evGW0 from r²SCAN run on (As2)(S6)2(As4O6)2 (R-3m) finished: E_g^dir (evGW₀) = 4.38 eV
evGW0 from r²SCAN run on AgCd2AlS4 (I-42m) finished: E_g^dir (evGW₀) = 2.93 eV